Computed values

We ran r2SCAN with HSE06 band edges on Mg on Ta's site in Ta3N5 [Cmcm] (on the 8f site with 6 N neighbours at a mean 2.09 Å, with the pure elements as reservoirs) (remark: not checked against measurements) and found that its formation energy (EF = Eg/2) is 4.04 eV and its lowest-formation-energy charge state at midgap is -3 e.

We ran DFT (PBEsol) on C at the coincidence interface of Cu(111) with N-terminated wurtzite AlN(000-1) (one solute atom per 0.72 nm², matched at 13:9 surface cells, rotated by 13.9°, AlN strained by -2.2% and -2.2%) (remark: the same calculation in r2SCAN missed its lab check; an idealized interface, with no sites tried inside the AlN; the conductor would break within itself first; the fracture surfaces are metastable; includes a transfer of charge that parted faces wouldn't have) and found that its Rice-Wang change in work of separation per solute atom, solute on the AlN fracture surface (negative if embrittling) is -4.52 eV.

We ran HSE06 on r2SCAN geometries on an O atom (bonded to 3 In and 1 Ga; to 2 In and 1 Ga without the defect; 3.93 Å from the defect) at interstitial H (charge +1; as a hydroxyl; nearest metals In at 2.5 Å, In at 2.6 Å, In at 2.8 Å, In at 2.9 Å and In at 2.9 Å) in amorphous InGaZnO_x (In/Ga/Zn molar ratio 10/1/1) (remark: such values missed their lab check; a learned potential made the glass; the structure isn't a minimum in HSE06; includes a lasting rearrangement of the glass) and found that its ¹⁷O quadrupole coupling C_Q (eQV_zz/h) is 2.73 MHz.

We ran a mean-field microkinetic model on RPBE//rev-vdW-DF2 (worse than guessing on published processes) on thermal (plasma-free) ALD of Rh on Rh(111), RhH(CO)4 + O3 chemistry (doses: 10 Pa for 2 s then 100 Pa for 10 s, with 5 s purges) (remark: this model missed its lab check; the model has no sink for the precursor's carbon, so any that stays limits growth; unlimited, CVD-like growth from an endless supply of gas) and found that its net Rh loading per cycle at T = 100 °C is 3200 atoms/nm², its net Rh loading per cycle at T = 200 °C is 160000 atoms/nm², its net Rh loading per cycle at T = 300 °C is 150000 atoms/nm² and its net Rh loading per cycle at T = 400 °C is 140000 atoms/nm².

When the gas-phase dissociative electron attachment e⁻ + IrMeCl3 → IrMeCl2⁻ + Cl is calculated with PBE0-D3(BJ)//ωB97X-D3(BJ) (remark: not checked against measurements), the thermochemical reaction threshold ΔE(0 K) is -0.19 eV.

We ran scalar-relativistic r2SCAN on an isolated neutral Nb–Mo atom pair (lowest state found, head-on (180° c.m. scattering), c.m. energies) (remark: not checked against measurements) and found that its classical turning point at 1 eV is 1.636 Å, its classical turning point at 3 eV is 1.582 Å, its classical turning point at 10 eV is 1.475 Å, its classical turning point at 30 eV is 1.323 Å, its classical turning point at 100 eV is 1.111 Å and its classical turning point at 300 eV is 0.902 Å.

When O-precovered Mo(110) (θ_O = 0.5 ML, 2×1, threefold hollows) after Cl adsorption to a coverage of 7.2 nm⁻² (simulation cell with a 1.12 nm² cross-section parallel to the surface) is calculated with r2SCAN+rVV10 (remark: a rebuilt layer, which a real surface needn't reach; from a provisional projection), the mean ICOHP of the intact back bonds to Mo, O before the modification (surface Mo bonded to 1 Cl of the added atoms) is -2.33 eV and the mean ICOHP of the intact back bonds to Mo, O after the modification (surface Mo bonded to 1 Cl of the added atoms) is -2.18 eV.

When migration of the N atom deeper into Ir at its (100) surface (N at 1.7 at./nm², from its strongest binding site on the surface to its strongest within 2.15 Å below it) is calculated with r2SCAN+rVV10 + harmonic transition-state theory on rescaled rev-vdW-DF2 geometries and vibrations (remark: the real surface reconstructs, unlike this one; rough, as the saddle is mainly a motion of other atoms), the decadic logarithm of the 200 °C rate coefficient in s⁻¹ is -14.9, the decadic logarithm of the 300 °C rate coefficient in s⁻¹ is -10.1 and the decadic logarithm of the 400 °C rate coefficient in s⁻¹ is -6.7.

When polar orthorhombic (Pca21) ZrO2 with Sr on 6.25% of the cation sites and Mo on 6.25% of the cation sites (stress-free, one quasi-random Zr28Sr2Mo2O64 cell, single domain, axis 1 the long one and 3 along the polarization as counted from fluorite) is calculated with DFT (PBEsol) (remark: not checked against measurements; uncertain, as one strain is very soft; functionals disagree widely), the piezoelectric coefficient d33 is -4.4 pm/V.

We ran HSE06 hybrid DFT on the nitrogen-vacancy pair (N_Si–v_Si) in 3C-silicon carbide [F-43m] (in the most stable geometry along its diffusion pathway) (remark: a rival form or path lies close; not checked against measurements) and found that its relaxation volume ΔV_rel of the -1 charge state, Fermi energy at the valence band edge is -10.3 Å³ and its relaxation volume in charge state -1 with the Fermi level at the conduction band minimum is -9.8 Å³.

We ran r2SCAN meta-GGA on silver at the coincidence-lattice interface between Cu(111) and the C-terminated (-1-1-1) face of cubic 3C-SiC (1 solute per 0.72 nm², 13:9 surface unit cell match, twist angle 13.9°, SiC strain -1.4% and -1.4%) (remark: this method missed its lab check; an idealized interface, with no sites tried inside the SiC) and found that its Rice-Wang change in work of separation per solute atom, solute on the Cu fracture surface (negative if embrittling) is -0.54 eV and its change in ideal work of separation per area, solute remaining on the Cu surface is -0.12 J/m².

When a substitutional chlorine dopant (Cl_C) in cubic diamond (carbon) (charge -2, spin 1/2, about Cs symmetry, nucleus: C with 4 C at 1.53 to 1.55 Å, 2.35 Å from the atom with the most spin) is calculated with HSE06 hybrid DFT, the smallest-magnitude principal value of the ¹³C hyperfine tensor is 14.8 MHz, the intermediate-magnitude principal value of the ¹³C hyperfine tensor is 15.5 MHz, the principal ¹³C hyperfine coupling constant of largest magnitude is 18.8 MHz and the part of the ¹³C hyperfine constant a_iso due to core-electron spin polarization is -0.52 MHz.

When the etch step Cl2(g) → Cl (held as an anion, near the surface but with no covalent bond to it) + Cl (on a further Si and a further Si), with the surface's Si-Si parted (the first reaction of Cl2 near the Si-Si back bond of (*Si)SiCl3; once the site has reacted with 2 Cl2) on Si(100) 2×1 with both atoms of every dimer bearing one Cl (simulation cell with a 1.18 nm² cross-section parallel to the surface) is calculated with rev-vdW-DF2//r2SCAN+rVV10 (remark: r2SCAN+rVV10 missed its lab check on barriers; a higher saddle may lie on the way; another bond may react more easily; includes the strain of a crowded layer), the E(TS) − E(adsorbed state) is 0.80 eV, the energy of the transition state relative to the isolated reactants is 0.63 eV, the transition-state energy relative to the final state, ETS − EFS is 0.23 eV and the Ea,overall (largest rise from any state to a later one) is 0.80 eV.

When (Na, In)-codoped w-ZnO with Na on 4.17% and In on 4.17% of cation sites (fully relaxed, single Zn44Na2In2O48 SQS, single domain) is calculated with DFT-LDA (remark: the same calculation in r2SCAN+rVV10 missed its lab check), the piezoelectric coefficient d33 is 14.1 pm/V, the piezoelectric coefficient d31 is -6.9 pm/V, the piezoelectric coefficient d15 is -14.7 pm/V and the effective piezoelectric coefficient d33,f of a clamped film along c is 6.55 pm/V.

We ran r2SCAN meta-GGA on an O atom (bonded to 2 In and 2 Zn; 3.73 Å from the defect) at interstitial H (charge +1; as a hydroxyl; nearest metals Zn at 2.3 Å, In at 2.6 Å, In at 2.6 Å, Zn at 2.6 Å and In at 3.0 Å) in amorphous InGaZnO_x (In/Ga/Zn molar ratio 4/2/3) (remark: not checked against measurements; a learned potential made the glass; the structure isn't a minimum in HSE06; includes a lasting rearrangement of the glass; without the cell's charged background, about 0.2 eV higher per unit of positive charge; with the core hole its sign may differ) and found that its O 1s BE shift (initial state only) vs. mean O BE of the defect-free film is 0.40 eV and its change in the atom's initial-state O 1s binding energy on introducing the defect is -0.18 eV.

When atomic fluorine adsorbed on the (0001) surface of ruthenium (Ru) [P63/mmc] (unreconstructed vicinal (01-19) surface, close-packed A-type step (square microfacet), alternating A and B steps, average terrace width 10.5 Å, one F per 8.1 Å of step length, F at a step site bound to 2 step-edge Ru) is calculated with r2SCAN+rVV10 on rescaled PBEsol geometries (remark: not checked against measurements), the ΔE vs. lowest-energy terrace site is -0.53 eV.

We ran harmonic transition-state theory on optB88-vdW//rev-vdW-DF2 on the reaction CHNH* → CNH* + H* on N-terminated ε-TaN(10-11) (remark: the same calculation in rev-vdW-DF2 missed its lab check on barriers) and found that its base-10 logarithm of the forward reaction rate constant in s⁻¹ at 200 °C is -1.7, its base-10 logarithm of the forward reaction rate constant in s⁻¹ at 300 °C is 1.0, its base-10 logarithm of the forward reaction rate constant in s⁻¹ at 400 °C is 2.9 and its log10 of the reverse reaction rate per site in s⁻¹ at unit coverages and 300 °C is 2.2.

When wurtzite GaN with In on 16.7% of the cation sites (stress-free, one quasi-random Ga40In8N48 cell) is calculated with HSE06 hybrid DFT (remark: not checked against measurements), the clamped static relative permittivity perpendicular to the c axis is 9.71 and the static dielectric constant along c at fixed strain is 10.82.

We ran r2SCAN+rVV10 on titanium-doped tetragonal-phase HfO2 (P42/nmc), doping level 6.25% of cation sites (lattice-matched to the polar phase's (111) plane under -3% biaxial strain, own minimum-energy orientation, cation disorder from a single Hf30Ti2O64 SQS) (remark: this method missed its lab check; the tetragonal cell is distorted, and is tetragonal only on average; linear only in small fields) and found that its mean static dielectric constant at fixed strain is 39.5, its static κ normal to the film at fixed strain, fourfold axis about 55° off the film normal is 48.0, its lowest principal clamped static permittivity ε^S is 15.5, its second-largest principal static permittivity at constant strain is 38.6 and its largest principal static dielectric constant at fixed strain is 64.2.

We ran rev-vdW-DF2 on the reaction C2H6* → 2 CH3* on Si-terminated MnP-type RhSi(011) (axes b < a < c) and found that its carbon–carbon distance in the transition structure (bond being broken) is 2.28 Å, its ν_imag of the transition state (magnitude, slab frozen) is 670 cm^-1, its net QTAIM charge on the adsorbate in the transition state is -0.24 e and its zero-point energy correction to the forward activation energy is -0.13 eV.

When a rocksalt (RS) Al0.75Sc0.25N supercell with 12.5 substitutional Mg atoms per 100 cation sites and 4.17 compensating vacancies per 100 N sites (fully relaxed, single Al30Sc12Mg6N46 SQS) is calculated with r2SCAN+rVV10 (remark: the same calculation in HSE06 missed its lab check), the calculated band gap Eg (counting any defect levels) is 1.27 eV.

When the reaction [C2H3O2]* + Ru(tmm)(CO)3 → [C2H3O2]Ru(tmm)(CO)2* + CO (Ru(tmm)(CO)3 = tricarbonyl(trimethylenemethane)ruthenium) at a full inhibitor layer of acetic acid (bound by AcOH + OH* → C2H3O2* + H2O; 3.9 per nm²) on amorphous Ta2O5 with 4.7 OH/nm² (cell footprint 1.27 nm²) is calculated with r2SCAN+rVV10 (remark: not checked against measurements; from a constrained structure, not a true saddle; one patch of a glass that a learned potential made; the slab has a lower form), the apparent barrier (transition state vs. separated reactants) is 1.13 eV and the surface reaction barrier starting from the adsorbed state is 2.01 eV.

We ran RPBE on titanium nitride (TiN) [Fm-3m] ((111)[-1-12] shear loading, all other σij = 0) and found that its τ_true(γ = 1.4%) is 2.71 GPa, its τ_true(γ = 3.5%) is 6.60 GPa, its τ_true(γ = 7%) is 12.4 GPa, its τ_true(γ = 10.5%) is 17.5 GPa and its τ_true(γ = 14%) is 21.7 GPa.

We ran optB88-vdW//rev-vdW-DF2 on CCHCHCHCHC(ads) → CCHCHCCHC(ads) + H(ads) on Si-terminated C54-phase TiSi2(111) (remark: the same calculation in rev-vdW-DF2 missed its lab check; the surface itself rearranges; the barrier may be far too high, as the path may not begin at the reactant's lowest pose) and found that its Ea from the adsorbed reactant is 1.31 eV.